Simulation summary

Calculations on the (11-20) In2CoNiSb2 surface (R3m) (t_film = 4.3 Å) with PBEsol yield an average DOS within approximately ±0.2 eV of the Fermi level of 0.722 states/eV per atom.